DFT results

Task: estimate the SOGGA11 result for InAl2N3 (space group P3m1) (at 3 GPa).
Answer: theoretical smallest valence-to-conduction band gap at the same k-point 1.342 eV

Q: What does HISS give for 1T-PtS2 (space group P-3m1) (+1.5% biaxial strain in the (10-10) plane)?
A: The theoretical smallest valence-to-conduction band gap at the same k-point is 2.110 eV.

Q: What does M05-2X give for SnPb2SiO8 (space group C2/m)?
A: The theoretical smallest valence-to-conduction band gap at the same k-point is 4.921 eV.

Q: What does HSE06+D3 give for AlBr<sub>2</sub>I (space group P-1, no. 2)?
A: The theoretical smallest valence-to-conduction band gap at the same k-point is 4.735 eV.

Q: What does HSE06 give for KNaCdTe2 (space group I-4m2)?
A: The theoretical smallest valence-to-conduction band gap at the same k-point is 1.773 eV and the orientationally averaged effective hole mass (harmonic average) is 0.551 mₑ.

Q: What does HSE06 give for LiCu<sub>2</sub>PSe<sub>4</sub> (space group I-42m, no. 121)?
A: The theoretical smallest valence-to-conduction band gap at the same k-point is 2.057 eV.

Q: What does PBEsol give for CaGe2O5 (space group P-1) (+2% biaxial strain in the (100) plane)?
A: The theoretical smallest valence-to-conduction band gap at the same k-point is 2.400 eV.

Task: estimate the LDA result for K<sub>3</sub>MgCdBiO<sub>6</sub> (space group C2, no. 5).
Answer: theoretical smallest valence-to-conduction band gap at the same k-point 1.460 eV